Q: What does LC-ωPBE-D3(BJ)/SMD//B3LYP-D4 give for the aqueous cleavage of the Si-O bond of Si(OH)2(O⁻)-OSiH3 (a cluster model of SiO2 in an alkali) by water (helped by H3PO4) (1 M etchant, 3 more waters treated explicitly, associative channel) (remark: this method missed its lab check)?
A: The Gibbs free energy change from the separated reactants to the product complex at 25 °C is -42.7 kJ mol⁻¹.

Task: estimate the PBE0-D3(BJ)/SMD//B3LYP-D4 result for Ge–Si bond cleavage in Ge(SiH3)(OH)2-SiH3 (a cluster model of SiGe) by F⁻ in aqueous solution (1 M etchant, 3 more waters treated explicitly, associative channel) (remark: this method missed its lab check).
Answer: Gibbs free energy change from the separated reactants to the product complex at 25 °C 25.2 kJ mol⁻¹

Task: estimate the LC-ωPBE-D3(BJ)/SMD//B3LYP-D4 result for HF attack on a SiH2F-GeH3 cluster representing SiGe with Si–Ge bond rupture in aqueous medium (1 M etchant, 3 more waters treated explicitly, associative channel) (remark: this method missed its lab check).
Answer: Gibbs free energy change from the separated reactants to the product complex at 25 °C -68.3 kJ mol⁻¹

Q: What does ωB97M-V/C-PCM//B3LYP-D4 give for the aqueous cleavage of the Si-C bond of Si(NH2)3-CH2SiH3 (a cluster model of SiCN) by HF (3 further explicit waters, etchant at 1 mol/L, associative path) (remark: this method missed its lab check)?
A: The Gibbs free energy change from the separated reactants to the product complex at 25 °C is -118.1 kJ mol⁻¹.

Q: What does PBE0-D3(BJ)/SMD//B3LYP-D4 give for the wet-etch step in which aqueous OH⁻ breaks the Si-Ge bond of the SiGe cluster model SiH2(OH)-Ge(GeH3)3 (1 M etchant, 3 more waters treated explicitly, associative channel) (remark: this method missed its lab check)?
A: The Gibbs free energy change from the separated reactants to the product complex at 25 °C is -61.0 kJ mol⁻¹.

Task: estimate the ωB97M-V/C-PCM//B3LYP-D4 result for the aqueous hydrolysis of the Si-O bond of Si(NH2)(OH)2-OSiH3 (SiON cluster model) assisted by H3PO4 (1 M etchant, 3 more waters treated explicitly, associative channel) (remark: this method missed its lab check).
Answer: Gibbs free energy change from the separated reactants to the product complex at 25 °C 31.3 kJ mol⁻¹

Task: estimate the ωB97M-V/SMD//B3LYP-D4 result for the reaction SiF3-Si(SiH3)3 + H2O (Si-Si cleavage, aqueous, Si cluster model) (neat H₂O, associative path, 3 added explicit H₂O) (remark: this method missed its lab check).
Answer: Gibbs free energy change from the separated reactants to the product complex at 25 °C -82.8 kJ mol⁻¹

Q: What does ωB97M-V/SMD//B3LYP-D4 give for the aqueous cleavage of the Hf-O bond of Hf(OH)3-OSi(OH)3 (a cluster model of a silicate of Hf) by HF with H3O⁺ (3 further explicit waters, etchant at 1 mol/L, its parts already together, a path on which the metal first binds the new group) (remark: this method missed its lab check; includes the metal's uptake of water; the metal may hold too few waters; forms with a further bridge, which can be much lower, were left out)?
A: The Gibbs free energy change from the separated reactants to the product complex at 25 °C is -103.4 kJ mol⁻¹.

Task: estimate the PBE0-D3(BJ)/SMD//B3LYP-D4 result for the aqueous cleavage of the In-O bond of In(OH)2(H2O)-OZn(OH)(H2O)2 (a cluster model of an oxide of In, Ga, Zn or Sn, such as IGZO or ITO) by oxalic acid (3 additional explicit waters, etchant concentration 1 mol/L, via initial coordination of the entering group to the metal) (remark: this method missed its lab check; includes the metal's uptake of water; the metal may hold too few waters; forms with a further bridge, which can be much lower, were left out).
Answer: Gibbs free energy change from the separated reactants to the product complex at 25 °C -71.4 kJ mol⁻¹

Task: estimate the r²SCAN-D4/SMD//B3LYP-D4 result for the aqueous cleavage of the Si-N bond of Si(NH2)2F-NHSiH3 (a cluster model of silicon nitride) by H2O2 (keeping its O-O bond) (3 further explicit waters, etchant at 1 mol/L, associative path) (remark: this method missed its lab check).
Answer: Gibbs free energy change from the separated reactants to the product complex at 25 °C -42.4 kJ mol⁻¹

Task: estimate the PBE0-D3(BJ)/SMD//B3LYP-D4 result for Ti–N bond scission by H3PO4(aq) in the Ti(OH)3-NH2 cluster model of an oxidized Ti nitride surface (3 additional explicit waters, etchant concentration 1 mol/L, via initial coordination of the entering group to the metal) (remark: this method missed its lab check; includes the metal's uptake of water; the metal may hold too few waters).
Answer: Gibbs free energy change from the separated reactants to the product complex at 25 °C -62.3 kJ mol⁻¹

Task: estimate the ωB97M-V/C-PCM//B3LYP-D4 result for aqueous-phase Si–O bond scission by HF + H3O⁺ in the SiO2 model cluster Si(OSiH3)(OH)F-OSiH3 (microsolvated by 3 additional H2O, c(preassociated etchant) = 1 mol/L, associative path) (remark: this method missed its lab check).
Answer: Gibbs free energy change from the separated reactants to the product complex at 25 °C 27.8 kJ mol⁻¹

Task: estimate the DLPNO-CCSD(T)/CBS//B3LYP-D4 plus ωB97M-V/SMD solvation result for the aqueous cleavage of the Si-Si bond of SiH2(OH)-SiH2BH3⁻ (a cluster model of boron-doped silicon) by OH⁻ (1 M etchant, 3 more waters treated explicitly, associative channel) (remark: this method missed its lab check; continuum solvation is poor at so high a charge).
Answer: Gibbs free energy change from the separated reactants to the product complex at 25 °C -107.9 kJ mol⁻¹

Task: estimate the ωB97M-V/SMD//B3LYP-D4 result for the reaction in which water, assisted by HF, cleaves the B–F bond of [B(OH)3-F]⁻ in aqueous solution (explicit solvation by 3 extra waters, 1 molar etchant, dissociative channel) (remark: this method missed its lab check).
Answer: Gibbs free energy change from the separated reactants to the product complex at 25 °C 28.9 kJ mol⁻¹

Q: What does PBE0-D3(BJ)/SMD//B3LYP-D4 give for the aqueous cleavage of the Ge-O bond of GeF3-OSiH3 (a cluster model of SiGe's oxide) by H2O2 (keeping its O-O bond) (3 further explicit waters, etchant at 1 mol/L, associative path) (remark: this method missed its lab check)?
A: The Gibbs free energy change from the separated reactants to the product complex at 25 °C is 0.5 kJ mol⁻¹.

Q: What does ωB97M-V/C-PCM//B3LYP-D4 give for OH⁻-mediated Si–N bond breaking in the Si(NHSiH3)(OH)2-NHSiH3 cluster model of silicon nitride in water (1 M etchant, 3 more waters treated explicitly, associative channel) (remark: this method missed its lab check)?
A: The Gibbs free energy change from the separated reactants to the product complex at 25 °C is -34.2 kJ mol⁻¹.